Simulation summary

We ran HSE06 on carbon substituting for oxygen together with added hydrogen near the amorphous HfO$_{2}$/amorphous In$_{2}$O$_{3}$ interface (at a depth of 6.4 Å in amorphous In$_{2}$O$_{3}$ from interface 1) (remark: one site in one model; one charge is only metastable; includes a wider rearrangement of the stack; an unsure charge correction; this method missed its lab check) and found that its (+7/+5) charge transition level above the a-In$_{2}$O$_{3}$ VBM is 3.32 eV and its (+5/+4) charge transition level above the a-In$_{2}$O$_{3}$ VBM is 6.68 eV.